DFT results

Crystal; Symmetry; Theory; Computed band gap [eV]
Li₈MnO₆; R3̄; HSE06; 3.86